{"compound": "C₁₆H₂₄Br₂N₄O₂S₂", "space_group": "P1̄", "method": "r2SCAN+rVV10", "mean atomic volume [Å³ per atom]": 9.9}